| formula | symmetry | case | method | remark | result |
|---|---|---|---|---|---|
| junction of two bcc Mo(110) electrodes separated by H at 12.5 atoms per nm² | - | written bottom/top, parallel close-packed rows | LAK + Landauer transport | the same calculation in r2SCAN missed its lab check on sharp joins of pure metals; an idealized interface | ASR (area-specific resistance) 0.385 fΩ m²; average reflection probability R 30.1 %; area-normalised Landauer conductance, G/A 0.7810 ×10¹⁵ S/m² |
| thermal ALD cycle CoCl2 → purge → SiH3N(CH3)2 → purge for CoSi2 on the Si-terminated (111) surface of CoSi2 | - | doses: 10 Pa for 2 s then 100 Pa for 10 s, with 5 s purges | a mean-field microkinetic model on optB88-vdW//rev-vdW-DF2 (worse than guessing on published processes) | this model missed its lab check; growth from the precursor alone may be false; some by-products' volatility is assumed; saturation is unsure, as dense layers rebuild the surface; unlimited, CVD-like growth from an endless supply of gas, with solid C favoured; the amount may depend on the film's assumed reach | net GPC (Co, 400 °C) 37 atoms/nm²; net GPC (Si, 400 °C) 74 atoms/nm² |
| TiF4 bound to hydroxylated α-Al2O3(0001), areal density of bridging OH 15.3/nm² | - | molecular adsorption, coverage 0.73 nm⁻² | HSE06-D3//r2SCAN+rVV10 | not checked against measurements | adsorption energy, defined as E(adsorbate/surface) − E(surface) − E(free adsorbate) -1.28 eV |
| α-quartz SiO2 | P3221 | P on O's site | r2SCAN with HSE06 band edges | an unsure finite-size correction; a charge may not be stable; the host's gap may be too narrow; this method missed its lab check | (+/2+) defect level above the top of the valence band 1.98 eV; (+/2+) defect level below the bottom of the conduction band 5.82 eV |
| perovskite BaTiO3:Ca (1 Ca_Ba per 8 f.u.) | - | no external stress | DFT-PBEsol | not checked against measurements | formation energy relative to 0.875 perovskite BaTiO3 + 0.125 perovskite CaTiO3 57.4 meV per formula unit |
| gaseous NbFCl2 | - | name: dichlorofluoroniobium | binary-encounter-Bethe (BEB) theory on Hartree-Fock orbitals with an ωB97M-V threshold | not checked against measurements; Hartree-Fock's electronic state may differ from DFT's | peak electron-impact total ionization cross section (TICS) 11.0 Å²; electron energy at which the ionization cross section peaks 78 eV |
| amorphous In-Ga-O with In:Ga = 1:1 | - | O atom (bonded to 1 In and 2 Ga; 3.32 Å from the defect) at interstitial H (charge +1; as a hydroxyl; nearest metals In at 2.7 Å, In at 2.7 Å, Ga at 2.8 Å, In at 2.8 Å and In at 2.9 Å) | DFT-r2SCAN | not checked against measurements; a learned potential made the glass; includes a lasting rearrangement of the glass; without the cell's charged background, about 0.2 eV higher per unit of positive charge; with the core hole its sign may differ | initial-state O 1s binding energy relative to the average for oxygen in the defect-free film 0.36 eV; ΔEB(O 1s, initial state) with respect to the same site in the defect-free cell 0.07 eV |
| W at the coincidence interface of Mo(110) with TiN(001) | - | substituting on the most compressed Mo site, one solute atom per 0.84 nm², matched at 12:10 surface cells, rotated by 26.2°, TiN strained by -1.9% and -4.1% | DFT-r2SCAN | not checked against measurements; an idealized interface, with no sites tried inside the TiN | E_seg vs. substitutional solute in bulk Mo (E_seg < 0: segregation favored) 0.06 eV |
| single O atom inserted into amorphous Mo2C | - | single cell, highest saddle point on the lowest-barrier percolation path, Mo neighbors at 1.94, 1.94 and 2.01 Å, no ZPE correction | DFT-r2SCAN | not checked against measurements; for H in metallic glasses such barriers are mostly above the measured ones; a learned potential made the glass | Ea,perm (per atom, vs. triplet O2 gas) -0.08 eV; diffusion activation energy 2.63 eV |
| bare Ru(0001) versus methylated amorphous SiO2 (a model of SiOCH), with 2.8 Si-CH3 and 1.4 OH per nm² | - | initial uptake of bis(ethylcyclopentadienyl)ruthenium after the inhibitor diethyl disulfide (100 Pa; a full layer wherever it stays), precursor at 10 Pa | transition-state theory on rev-vdW-DF2//r2SCAN+rVV10 (no better than guessing on published processes) | this method missed its lab check on sticking probabilities; first steps on ideal surfaces, not a film's selectivity; one patch of a glass that a learned potential made; the slab may have a lower form; this approach missed its lab check on selectivity; uptake on Ru(0001) is rough; uptake on SiOCH may be too high | log10(R_Ru(0001)/R_SiOCH) for uptake at 250 °C 10.1; log10(R_Ru(0001)/R_SiOCH) for uptake at 350 °C 7.7 |
| bare Cu2O(111) | - | surface O atom (bonded to 3 Cu, and to Hf of the adsorbate; 0.3 Å above the adsorbate-free surface's top heavy atom; one of 2 alike) beside the adsorbed product of the step HfCl4 → HfCl3* + Cl*, coverage 0.81 per nm² | r2SCAN on r2SCAN+rVV10 geometries | another termination may be more stable; the surface is metastable, as it has a lower form; the product may have lower forms; less sure, as electrons probably drifted into a level that the hole pulls down | Bader charge of O with the core hole (hole charge included) -0.75 e |
| HfO2(-111) (monoclinic, hydroxylated, 2.3 terminal OH nm⁻² + 2.3 bridging OH nm⁻²) | - | Si atom (in C3H9Si; bonded to 3 C, and to O of the surface) of the adsorbed product of the step O-H* + SiMe3(NMe2) → O-SiMe3* + HNMe2, adsorbed at a surface density of 0.76 × 10¹⁴ per cm² | PBEsol ΔSCF on r2SCAN+rVV10 geometries | its lab check passed, but had no case like this; the product may have lower forms | Si 2p3/2 BE (vs. E_vac of the adsorbate-free surface, one-point calibration to experiment) 105.88 eV |
| polar orthorhombic (Pca21) Hf0.75Zr0.25O2 with uncompensated vacancies on 6.25% of the O sites | - | stress-free, one quasi-random Hf24Zr8O60 cell | DFT-HSE06 | not checked against measurements | average low-frequency dielectric constant at constant strain 22.4; mean high-frequency relative permittivity 5.33; long-axis (a) static dielectric constant, strain-clamped 19.6; static relative permittivity εr along the b axis at constant strain 24.3; εc at fixed strain (static, polar axis) 23.4 |
| 3C-silicon carbide | - | N in an interstitial position (N_i), 3C polytype, charge 0, spin 1/2, about C2v symmetry, nucleus: Si with 4 C at 1.79 to 1.90 Å, 1.79 Å from the atom with the most spin, mean of 2 alike | DD-PBE0 on HSE06 geometries | - | spin density integrated over the atom's Voronoi cell 0.011 electrons |
| pristine Ru(0001) | - | reaction HfCl4 → HfCl3* + Cl* at a full inhibitor layer of butylphosphonic acid (bound by BuPO3H2 → PC4H10O3* + ½ H2; 5.7 per nm²), less one molecule per cell,, A = 1.57 nm² per cell | rev-vdW-DF2//r2SCAN+rVV10 | not checked against measurements; the inhibitors move aside, over an unknown barrier; the reference layer relaxed to a lower form; the top may be a constrained point on the way into the layer | TS energy relative to separated reactants 1.72 eV; shift of the transition-state energy by the inhibitor, inhibited less uninhibited surface, each at its best site 4.04 eV |
| β-Si3N4(0001) with 6.0 NH2 and 6.0 NH per nm² | - | etch step (*N)2(*NH)Si(OH) + HF(g) → (*N)2(*NH)SiF + H2O(g) (HF replacing OH), 1.50 nm² cell | HSE06-D3(BJ)//r2SCAN+rVV10 | - | position of the slab's lowest empty electronic level after the step and loss of any gaseous product (vacuum level set to zero) -0.74 eV |